Computed values

Compound  Case  Functional  Remark  Result
HN(CH₃)₂ on Ir(111)  -  rev-vdW-DF2  -  zero-point energy change on adsorption 0.08 eV; net Bader charge on the adsorbate 0.22 e; work function change on adsorption (one adsorbate per 1.03 nm²) -1.24 eV; highest harmonic wavenumber of the adsorbate 3296 cm-1
CH3C(CH3)NH adsorbed on Si-terminated Mo3Si(110)  -  rev-vdW-DF2  -  zero-point energy change on adsorption 0.05 eV; net Bader charge on the adsorbate -0.84 e; work function change on adsorption (one adsorbate per 1.35 nm²) -0.35 eV; highest harmonic wavenumber of the adsorbate 3289 cm-1
CF₄ on Mo(110)  -  rev-vdW-DF2  -  zero-point energy change on adsorption 0.02 eV; net Bader charge on the adsorbate -0.05 e; work function change on adsorption (one adsorbate per 1.12 nm²) -0.08 eV; highest harmonic wavenumber of the adsorbate 1189 cm-1
NO adspecies on the Si termination of tetragonal WSi₂(112)  -  rev-vdW-DF2  the surface itself rearranges  zero-point energy change on adsorption 0.06 eV; net Bader charge on the adsorbate -2.24 e; work function change on adsorption (one adsorbate per 1.24 nm²) 0.15 eV; highest harmonic wavenumber of the adsorbate 757 cm-1
cyclo[CH(SiCl3)CHCHCHCH] adsorbed on Si-terminated ZrSi2(021) (axes c < a < b)  -  rev-vdW-DF2  -  zero-point energy change on adsorption 0.02 eV; net Bader charge on the adsorbate -1.19 e; work function change on adsorption (one adsorbate per 0.92 nm²) -0.34 eV; highest harmonic wavenumber of the adsorbate 3123 cm-1
SiF₄ adsorbed at the Ni-terminated (100) face of δ-Ni₂Si, with axes b < a < c  -  rev-vdW-DF2  -  zero-point energy change on adsorption 0.01 eV; net Bader charge on the adsorbate -0.06 e; work function change on adsorption (one adsorbate per 1.05 nm²) -0.20 eV; highest harmonic wavenumber of the adsorbate 989 cm-1
cod adsorbed on Al/Ir-terminated IrAl(110)  cod: 1,5-cyclooctadiene  rev-vdW-DF2  -  zero-point energy change on adsorption 0.03 eV; net Bader charge on the adsorbate -0.40 e; work function change on adsorption (one adsorbate per 1.02 nm²) -1.22 eV; highest harmonic wavenumber of the adsorbate 2966 cm-1
adsorbed SiHF₃ on Ni/Si-terminated NiSi(111)  -  rev-vdW-DF2  -  zero-point energy change on adsorption 0.02 eV; net Bader charge on the adsorbate -0.05 e; work function change on adsorption (one adsorbate per 1.16 nm²) 0.00 eV; highest harmonic wavenumber of the adsorbate 2300 cm-1
SiH₂Br₂ adsorbed on C54-TiSi₂(111) with Si termination  -  rev-vdW-DF2  some starts fell apart, so it may be short-lived  zero-point energy change on adsorption -0.05 eV; net Bader charge on the adsorbate -0.73 e; work function change on adsorption (one adsorbate per 1.36 nm²) 0.54 eV; highest harmonic wavenumber of the adsorbate 2072 cm-1
Al(CH₃)Cl₂ on Ru(0001)  -  rev-vdW-DF2  a bond is so stretched that an adsorbate may be little more than its pieces; some starts fell apart, so it may be short-lived  zero-point energy change on adsorption 0 eV; net Bader charge on the adsorbate 0.11 e; work function change on adsorption (one adsorbate per 1.02 nm²) -0.45 eV; highest harmonic wavenumber of the adsorbate 3028 cm-1
adsorbed CH₃C(CH₃)NH on N/Ti-terminated TiN(100)  -  rev-vdW-DF2  -  zero-point energy change on adsorption 0.04 eV; net Bader charge on the adsorbate -0.07 e; work function change on adsorption (one adsorbate per 1.07 nm²) -0.83 eV; highest harmonic wavenumber of the adsorbate 3322 cm-1
Al(CH₃)ClI adsorbate on γ-phase TiAl(110) with Al termination  -  rev-vdW-DF2  some starts fell apart, so it may be short-lived  zero-point energy change on adsorption 0 eV; net Bader charge on the adsorbate -1.05 e; work function change on adsorption (one adsorbate per 1.37 nm²) 0.44 eV; highest harmonic wavenumber of the adsorbate 3010 cm-1